We ran GGA-PBE on Hg3CdS2Te2 in P4/mmm, No. 123 (at 6 GPa) and found that its mean density of states in a window of roughly ±0.2 eV centred on E_F is 0.445 states/eV per atom.
We ran r²SCAN on CoSnF6 in Fm-3m, No. 225 (remark: doubtful: the run may have ended in a false, metastable or unconverged electronic or spin state) and found that its mean density of states in a window of roughly ±0.2 eV centred on E_F is 1.034 states/eV per atom.
When Ta3Si in Pm-3n (on the lattice of Mo3Si) is calculated with r²SCAN, the mean density of states in a window of roughly ±0.2 eV centred on E_F is 0.890 states/eV per atom.
When AgCuIn2 in Pmm2, No. 25 (at 16 GPa) is calculated with LAK, the mean density of states in a window of roughly ±0.2 eV centred on E_F is 0.214 states/eV per atom and the average band velocity magnitude at E_F is 10.17 10⁵ m/s.
When LiPdGa2 in Fm-3m, No. 225 (+1.6% biaxial strain in the (001) plane) is calculated with AM05, the mean density of states in a window of roughly ±0.2 eV centred on E_F is 0.239 states/eV per atom, the average band velocity magnitude at E_F is 10.37 10⁵ m/s, the strain energy E_s is 1.433 meV per atom and the mean biaxial stress (tension positive) is 0.887 GPa.
When NbTiV2Si4 in Pmmm, No. 47 is calculated with optB88-vdW, the mean density of states in a window of roughly ±0.2 eV centred on E_F is 0.678 states/eV per atom.
We ran GGA-PBEsol on Li3In in Fm-3m, No. 225 and found that its mean density of states in a window of roughly ±0.2 eV centred on E_F is 0.394 states/eV per atom, its average band velocity magnitude at E_F is 8.527 10⁵ m/s, its VRH shear modulus G is 15.59 GPa, its Young's modulus (Voigt–Reuss–Hill average) is 39.18 GPa, its C11 is 35.04 GPa and its C12 is 22.74 GPa.
When Nb4AlN5 in C2/m, No. 12 (-3% biaxial strain in the (100) plane) is calculated with r²SCAN, the mean density of states in a window of roughly ±0.2 eV centred on E_F is 0.316 states/eV per atom and the mean biaxial stress (tension positive) is -8.952 GPa.